compound & space group & method & calculated minimum direct energy gap [eV] & calculated SOC-corrected band gap [eV] \\
\hline
LiSrWN$_{3}$ & Cc & HSE & 3.71 & 3.54 \\